First-principles data

1. ordered Sn0.5Si0.5O2 in Cmmm, fixed TiSiO4 cell: PET-OMat-S (machine-learned potential) lowest optical-branch frequency at the BZ center (negative for an imaginary mode) 69.61 1/cm
2. GaZr in P-6m2: DFT-r2SCAN lowest optical-branch frequency at the BZ center (negative for an imaginary mode) 97.79 1/cm
3. Pt2NI in P-4m2: MACE-MPA-0 (machine-learned potential) lowest optical-branch frequency at the BZ center (negative for an imaginary mode) 50.85 1/cm
4. CdFeO2 in P4/mmm: PET-OMat-S (machine-learned potential) lowest optical-branch frequency at the BZ center (negative for an imaginary mode) 111.0 1/cm
5. In3Ag5O4 in Pm: SevenNet-l3i5 (machine-learned potential) lowest optical-branch frequency at the BZ center (negative for an imaginary mode) -41.04 1/cm
6. ordered Hg0.5Zn0.5Te in P3m1, fixed CdZnTe2 cell: DFT (LDA) lowest optical-branch frequency at the BZ center (negative for an imaginary mode) 26.10 1/cm
7. Pb2Zn2SeTe3 in R3m: PET-OMAD-S (machine-learned potential) lowest optical-branch frequency at the BZ center (negative for an imaginary mode) -25.44 1/cm
8. BiInSe3, 2D form, +1.5% equibiaxial in-plane strain: DFT-PBEsol lowest optical-branch frequency at the BZ center (negative for an imaginary mode) 31.25 1/cm
9. ordered Mg0.5Zn0.5O in R3m, (10-10) in-plane biaxial strain of -0.75%: DFT-PBEsol lowest optical-branch frequency at the BZ center (negative for an imaginary mode) 113.3 1/cm
10. BeZn2S2Se in Imm2: PET-MAD-S 1.6 (machine-learned potential) lowest optical-branch frequency at the BZ center (negative for an imaginary mode) 97.06 1/cm
11. Li12TeMoN8 in P-4m2: PET-OMat-S (machine-learned potential) lowest optical-branch frequency at the BZ center (negative for an imaginary mode) 158.4 1/cm
12. CoNiSi4 in P4/mmm: DFT (LDA) lowest optical-branch frequency at the BZ center (negative for an imaginary mode) 187.3 1/cm